Simulation summary

When Ba6GaBi2 (P-62m) is calculated with MS-PBEl (remark: doubtful: it includes the strain energy of another functional's geometry), the heat of formation is -0.62 eV per atom.